Computed values

[r2SCAN+rVV10] Rb4Pu3ZrS8 in R-3m: Pu magnetic moment = 4.86 Bohr magnetons, Zr magnetic moment = 0.19 Bohr magnetons